Compound & Space group & System & Functional & Remark & Result \\
\hline
Ti2Ag & I4/mmm & (101) surface, 11.3 Å film & DFT-r2SCAN & - & mean nearest-neighbour (NN) spacing 2.771 Å; separation of the film's two opposite outermost atomic planes 10.05 Å; smallest interatomic separation 2.649 Å \\
CrTaN & #157 & - & SevenNet-0 (machine-learned potential) & - & elastic constant C$_{44}$ 85.21 GPa; Poisson's ratio from the Hill-averaged bulk and shear moduli 0.379; speed of sound (longitudinal, polycrystalline) 5.600 km s⁻¹; speed of sound (shear waves, polycrystal) 2.475 km s⁻¹; θ$_{D}$^el 366.8 K \\
LaCu2F6 & C2/m & (010) surface, 8.1 Å film & DFT-PBEsol & - & electron affinity χ 4.96 eV \\
PdPtAg2O4 & P2/m, No. 10 & - & DFT-PBEsol & - & calculated energy gap 0.00 eV \\
TaMo4Se10 & P1 & W substituting for Mo (site 3 of 4), 1 in 8 & GFN1-xTB (tight binding) & - & DOS near E$_{F}$ (about ±0.4 eV) 0.588 states/eV per atom \\
barium ruthenium trioxide (BaRuO$_{3}$) & #186 & Fe$_\text{Ru}$ defect, x_Fe = 25% & DFT-r2SCAN & doubtful: the run may have ended in a false, metastable or unconverged electronic or spin state & average nearest-neighbor distance at the 6-coordinate dopant site 1.896 Å; atomic volume change ΔΩ/Ω$_{0}$ -2.336 % \\
CoIr$_{2}$Ru$_{3}$ & #164 & (10$\bar{1}$0)-oriented surface, film 6.9 angstroms in thickness & DFT (LDA) & - & calculated energy gap 0.00 eV \\
Ir$_{2}$Mo & #62 & Ag$_\text{Ir}$ defect (site 2 of 2), site fraction 1/16 & DFT-HSE06 & - & substitution energy E$_{sub}$ 2.74 eV \\
Fr2MoCl6 & Fm-3m & neutral Cl vacancy, 36-atom cell & r²SCAN+D3(BJ) & doubtful: the cells may differ in a second way, such as a distortion that only some of them made, so their differences needn't come from the stated change & DOS near E$_{F}$ (about ±0.4 eV) 0.335 states/eV per atom \\
RuFe$_{4}$Si$_{7}$ & #139 & closely spaced dopants & DFT-HSE06 & doubtful: it includes the strain energy of another functional's geometry & pair association energy (negative favors association) 0.428 eV \\
In$_{2}$BiSbTe$_{6}$ & - & V$_\text{Te}$[0] defect (site 5 of 6) in a sheet, 20-site supercell & DFT-HSE06 & - & calculated largest gap near E$_{F}$ 0.621 eV; calculated gap between the highest occupied and lowest unoccupied levels 0.621 eV \\
IrLa$_{4}$Se$_{2}$S & #10 & V$_\text{Ir}$[0] defect, relative to the pure elements, supercell of 32 atoms & PET-MAD-S 1.6 (machine-learned potential) & - & defect formation energy 2.54 eV \\
Y2SnTe4 & C2/m & - & r²SCAN+D3(BJ)-ATM & doubtful: it includes the strain energy of another functional's geometry & E$_{f}$ -1.25 eV/atom \\
Rh$_{3}$Lu$_{3}$LiNa$_{2}$Sb$_{3}$ & #44 & - & DFT-PBEsol & - & bulk modulus B 101 GPa \\
MnWTa$_{2}$ & #123 & (110)-oriented surface, film 4.4 angstroms in thickness & PBEsol+SOC & - & net spin moment 0.35 μB per atom \\
Pb4SnS4Se & C2 & Al substituting for Sn, 1 in 5 & DFT-r2SCAN & doubtful: the cells may differ in a second way, such as a distortion that only some of them made, so their differences needn't come from the stated change & substitution energy E$_{sub}$ -0.69 eV \\
PbAgLa & #186 & (11$\bar{2}$0)-oriented surface, film 9.7 angstroms in thickness & r²SCAN+SOC & - & calculated energy gap 0.00 eV \\
Cu$_{9}$Ag & #123 & - & PET-OMAD-S (machine-learned potential) & - & mean atomic volume 11.9 Å³ per atom \\
Bi$_{6}$Sn$_{3}$SbAs$_{2}$ & #12 & - & DFT-r2SCAN & - & average nearest-neighbor distance around Sb (CN = 6) 3.148 Å; average nearest-neighbor distance around As (CN = 6) 3.034 Å \\
kesterite ZnCu$_{2}$GeTe$_{4}$ & - & Sn$_\text{Te}$ defect, site fraction 1/16 & DFT-HSE06 & - & calculated gap between the highest occupied and lowest unoccupied levels 0.000 eV \\
Ga$_{6}$Ge$_{5}$ & #167 & V$_\text{Ge}$[0] defect (6-fold site), 44-atom cell, Ga-rich growth conditions & DFT (LDA) & doubtful: it includes the strain energy of another functional's geometry & defect formation energy 1.50 eV \\
InScN$_{2}$ & #1 & Sc$_\text{i}$[0] defect, 24-site supercell & DFT-r2SCAN & - & maximum host-atom displacement Δr$_{max}$ 1.826 Å \\
Pt$_{3}$SnS$_{3}$Se$_{5}$ & #6 & V$_\text{Pt}$[0] defect (next to 1 S and 5 Se), relative to the pure elements, supercell of 24 atoms & rVV10 & - & defect formation energy 3.04 eV \\
Ni$_{2}$Fe & #141 & - & DFT-PBEsol & - & lowest Γ-point phonon frequency excluding acoustic modes (imaginary reported as negative) 114.6 cm⁻¹ \\
CaIr4Zn8 & I4/mmm & - & rMS-RPBEl & - & DOS near E$_{F}$ (about ±0.4 eV) 0.415 states/eV per atom \\
V$_{2}$Nb$_{3}$C$_{2}$N$_{3}$ & #156 & Mo$_\text{Nb}$ defect (site 1 of 3), site fraction 1/12 & DFT-PBEsol & - & DOS near E$_{F}$ (about ±0.4 eV) 0.490 states/eV per atom \\
Co$_{5}$GeSi$_{4}$ & #83 & (110)-oriented surface, film 13.6 angstroms in thickness & DFT-r2SCAN & - & electron work function 4.66 eV \\
Sc$_{4}$MgC$_{2}$S & #187 & (11$\bar{2}$0)-oriented surface, film 8.4 angstroms in thickness & SCAN+rVV10 & - & electron work function 3.27 eV \\
BeMg$_{3}$C$_{2}$ & #224 & - & PBEsol+D3(BJ) & - & calculated energy gap 0.73 eV \\
WYN$_{2}$ & #62 & (001)-oriented surface, film 10.4 angstroms in thickness & BEEF-vdW & doubtful: it includes the strain energy of another functional's geometry & surface energy 2.30 J m⁻² \\
Zn$_{2}$AgCa$_{2}$P$_{3}$ & #194 & P$_\text{Zn}$[0] defect, relative to the pure elements, supercell of 48 atoms & DFT-HSE06 & doubtful: it includes the strain energy of another functional's geometry & defect formation energy 3.02 eV \\
Ni$_{2}$RuW$_{2}$Si$_{4}$ & #156 & (11$\bar{2}$0)-oriented surface, film 7.8 angstroms in thickness & r²SCAN+rVV10 & - & DOS near E$_{F}$ (about ±0.2 eV) 0.427 states/eV per atom \\